hybrid DFT (HSE06) predicts that Ir_Ga in alpha-gallium mononitride (charge 0, spin 1, about Cs symmetry, nucleus: Ga with 4 N at 1.94 to 1.96 Å, 3.22 Å from the atom with the most spin, mean of 2 alike) (remark: the isotropic part lacks core polarization) has a principal value of A(⁶⁹Ga) closest to zero of 26.5 MHz, a ⁶⁹Ga A-tensor eigenvalue of intermediate magnitude of 27.1 MHz and a ⁶⁹Ga principal hyperfine coupling constant (largest in magnitude) of 32.0 MHz. hybrid DFT (HSE06) predicts that Nb_Ga in β-gallia (charge +1, spin 1/2, on the Ga site with 6 O at a mean 2.00 Å, about Cs symmetry, nucleus: Ga with 4 O at 1.82 to 1.90 Å, 3.38 Å from the atom with the most spin) (remark: the isotropic part lacks core polarization) has a principal value of A(⁶⁹Ga) closest to zero of 5.22 MHz, a ⁶⁹Ga A-tensor eigenvalue of intermediate magnitude of 5.33 MHz and a ⁶⁹Ga principal hyperfine coupling constant (largest in magnitude) of 6.85 MHz.